Computed values

DFT (PBEsol) predicts that TaTiZnGa (I-4m2) has a heat of formation of -0.26 eV atom⁻¹.